DFT results

crystal	system	theory	remark	ΔBE(Hf 4f7/2) vs. the substrate peak [eV]
a-HfO2 (6.7 F/nm²)	surface Hf atom (bonded to 5 O and F, and to N of the adsorbate; 3.3 Å below the adsorbate-free surface's top heavy atom) beside intact adsorbed pyridine, 0.84 nm⁻² coverage	PBEsol ΔSCF on r²SCAN+rVV10 geometries	its lab check passed, but had no case like this; one small patch, and a learned potential made the glass; the surface is metastable, as it has a lower form; less sure for a transition metal in a compound	0.63